First-principles data

| crystal | space group | system | lab value | theory | remark | result |
|---|---|---|---|---|---|---|
| Ca<sub>3</sub>MgSc<sub>2</sub>Ag<sub>6</sub> | I4mm | - | - | PET-OMAD-S (machine-learned potential) | - | volume per atom 21.4 Å3/atom |
| B<sub>2</sub>NP | P-4m2 | - | - | GGA-PBEsol | doubtful | average ε<sub>∞</sub> 8.506; lattice thermal conductivity (κ<sub>xx</sub> + κ<sub>yy</sub> + κ<sub>zz</sub>)/3 at 300 K 95.21 W/(m·K); in-plane (⊥ c) lattice thermal conductivity at 300 K 104.3 W/(m·K); lattice thermal conductivity κ<sub>L</sub> along c at 300 K 77.04 W/(m·K); directionally averaged lattice thermal conductivity at 300 K without isotope scattering 100.8 W/(m·K); long-wavelength index of refraction (isotropic average) 2.917 |
| ordered In0.2Ga0.2Al0.6Sb | Imm2, No. 44 | - | - | PET-MAD-S 1.6 (machine-learned potential) | without LO-TO splitting | top zone-centre optical mode 327 1/cm |
| NaPtPS<sub>4</sub> | I4/mcm | - | - | MACE-MPA-0 (machine-learned potential) | - | elastic stiffness coefficient c<sub>44</sub> 8.99 GPa; highest phonon frequency at q = 0 for the cell used in the calculation 554.0 1/cm; ν<sub>H</sub> 0.297; isotropic aggregate V<sub>P</sub> 3.288 km/s; transverse sound velocity v<sub>t</sub> of the polycrystalline aggregate 1.766 km/s; Debye temperature Θ<sub>D</sub> from the average sound velocity 202.9 K |
| In<sub>2</sub>Sc<sub>3</sub>P<sub>4</sub>N | Cm | - | - | HSE | doubtful: it includes the strain energy of another functional's geometry | formation energy referenced to the C2/m phases of In<sub>2</sub>Sc<sub>3</sub>N<sub>5</sub> and In<sub>2</sub>Sc<sub>3</sub>P<sub>5</sub> 89.72 meV per atom |
| YScAl<sub>4</sub> | F-43m | - | - | HISS | - | ν<sub>H</sub> 0.189; isotropic aggregate V<sub>P</sub> 7.292 km/s; transverse sound velocity v<sub>t</sub> of the polycrystalline aggregate 4.515 km/s; Debye temperature Θ<sub>D</sub> from the average sound velocity 554.5 K |
| ScMoSnN | P6<sub>3</sub>mc | - | - | mBEEF | - | calculated VBM–CBM gap 0.00 eV |
| CsKAuAs | Ama2 | - | - | r²SCAN+SOC | - | calculated minimum vertical band gap 1.336 eV |
| Sr2PdAg | R3m | - | - | GGA-PBEsol | - | elastic stiffness coefficient c<sub>13</sub> 9.72 GPa; elastic stiffness coefficient c<sub>33</sub> 22.15 GPa; elastic stiffness coefficient c<sub>44</sub> 6.12 GPa; ν<sub>H</sub> 0.336; isotropic aggregate V<sub>P</sub> 2.739 km/s; transverse sound velocity v<sub>t</sub> of the polycrystalline aggregate 1.360 km/s |
| scandium pyrosilicate | P2<sub>1</sub>/c | on the lattice of Y2Si2O7 | unstrained Sc2Si2O7 (thortveitite, C2/m): refractive index = 1.793 (single crystal, at 589 nm, middle principal value) | r²SCAN | - | lowest optical phonon frequency at Γ (imaginary shown as negative) 74.35 1/cm; average ε<sub>∞</sub> 3.314; long-wavelength index of refraction (isotropic average) 1.821 |
| W<sub>2</sub>AlSb<sub>3</sub> | P-4m2 | - | - | r²SCAN | - | density of states within about 0.2 eV of the Fermi energy 0.754 states/eV per atom; Drude ħω_p (rms average over x, y and z) 2.988 eV; free-carrier plasma energy in the ab plane 3.207 eV; ω<sub>p</sub> ∥ c 2.493 eV; ⟨ρλ⟩ (orientational average) 18.48 10⁻¹⁶ Ω m²; ab-plane ρ × λ 15.08 10⁻¹⁶ Ω m² |
| MoFe<sub>2</sub>Si | I4/mmm | - | - | optPBE-vdW | - | calculated VBM–CBM gap 0.00 eV |
| SnSi3 | Imm2 | - | - | Hartree-Fock+SOC | - | volume per atom 24.2 Å3/atom |
| trigonal As2EuMg2 | P-3m1 | -1.5% biaxial strain parallel to (0001) | - | HSE | doubtful | calculated VBM–CBM gap 1.08 eV |
| tungsten diarsenide | C2/m | +1% uniaxial strain along [010] | - | DFT-LDA | - | density of states within about 0.2 eV of the Fermi energy 0.406 states/eV per atom |
| Mg<sub>2</sub>SCl<sub>2</sub> | R-3m | - | - | rev-vdW-DF2 | - | volume per atom 20.5 Å3/atom |
| CaGaSi | Imma | - | - | SG4 | - | formation energy per atom -0.43 eV atom⁻¹ |
| Pb<sub>2</sub>OSe | I-42d | - | - | PBE0 | - | volume per atom 29.3 Å3/atom |
| Ca<sub>2</sub>AgAu | Amm2 | - | - | rSCAN | - | density of states within about 0.2 eV of the Fermi energy 0.572 states/eV per atom; mean Fermi speed 5.285 10⁵ m/s |
| LuZr3 | P-6m2 | - | - | DFT-LDA | - | formation energy per atom 0.01 eV atom⁻¹ |
| TiAs<sub>2</sub>S<sub>6</sub> | R3 | +0.75% biaxial strain in the (0001) plane | - | PET-OMAD-S+D3(BJ) (machine-learned potential) | - | volume per atom 21.3 Å3/atom |
| Mg<sub>5</sub>CdO<sub>6</sub> | P4/mmm | on the lattice of Mg5ZnO6 | - | GGA-PBEsol | - | calculated VBM–CBM gap 1.66 eV |
| Cs<sub>2</sub>SI<sub>4</sub> | I4/mmm | - | - | r²SCAN | - | formation energy per atom -1.08 eV atom⁻¹ |
| HgInPTe | R3m | - | - | HSE | - | volume per atom 30.0 Å3/atom |